Q: What does RPBE give for AuGaAl in R-3m?
A: The density of states within about 0.2 eV of the Fermi level is 0.282 states/eV per atom.

Q: What does DFT-LDA give for HfTiTe₄ in P3̄m1?
A: The density of states within about 0.2 eV of the Fermi level is 0.384 states/eV per atom.

Task: estimate the DFT (PBEsol) result for TiMoRu₂ in P4/mmm.
Answer: density of states within about 0.2 eV of the Fermi level 0.746 states/eV per atom and mean Fermi velocity 4.396 10⁵ m/s

Q: What does LDA (VWN) give for Ti3Co3Ge2Si in P-6 (at 4 GPa)?
A: The density of states within about 0.2 eV of the Fermi level is 0.762 states/eV per atom.

Task: estimate the DFT (PBE) result for WMoN2 in P-3m1 (+1.5% uniaxial strain along [0001]).
Answer: density of states within about 0.2 eV of the Fermi level 0.467 states/eV per atom, mean Fermi velocity 7.114 10⁵ m/s, energy relative to the unstrained cell 4.623 meV/atom and uniaxial stress, positive in tension 9.953 GPa

Task: estimate the revTPSS result for Ti₂Rh in I4/mcm.
Answer: density of states within about 0.2 eV of the Fermi level 1.742 states/eV per atom

Q: What does DFT-LDA give for titanium monosilicide in Cmmm (uniaxially strained by -2.4% along [001])?
A: The density of states within about 0.2 eV of the Fermi level is 0.569 states/eV per atom and the uniaxial stress, positive in tension is -4.605 GPa.

Task: estimate the DFT (PBE) result for ScAl₂Sb₃ in P6̄m2.
Answer: density of states within about 0.2 eV of the Fermi level 0.467 states/eV per atom

Q: What does revPBE give for a two-dimensional structure of CuSnO₂ (remark: doubtful)?
A: The density of states within about 0.2 eV of the Fermi level is 0.251 states/eV per atom.

Q: What does DFT (r2SCAN) give for NbWGe₂Si₂ in Amm2?
A: The density of states within about 0.2 eV of the Fermi level is 0.252 states/eV per atom.

Q: What does DFT (r2SCAN) give for FeCo₂Ni in P4/mmm (in the unit cell of FePt₂Ni)?
A: The density of states within about 0.2 eV of the Fermi level is 0.821 states/eV per atom, the spin polarisation near the Fermi level is -71.08 % and the largest spin moment on one atom is 3.229 μB.

Q: What does rSCAN give for ZrSnTe4 in P2/m (remark: doubtful)?
A: The density of states within about 0.2 eV of the Fermi level is 0.388 states/eV per atom.

Q: What does SCAN give for rock-salt hafnium nitride (at p = 6 GPa)?
A: The density of states within about 0.2 eV of the Fermi level is 0.284 states/eV per atom and the mean Fermi velocity is 11.54 10⁵ m/s.

Task: estimate the DFT (PBE) result for NiAg in R-3m (remark: doubtful).
Answer: density of states within about 0.2 eV of the Fermi level 0.997 states/eV per atom

Task: estimate the revPBE result for Ti4WC5 in R-3m (+2% uniaxial strain along [0001]).
Answer: density of states within about 0.2 eV of the Fermi level 0.220 states/eV per atom

Q: What does DFT (PBEsol) give for W₄Ta₃ in I4mm?
A: The density of states within about 0.2 eV of the Fermi level is 0.753 states/eV per atom.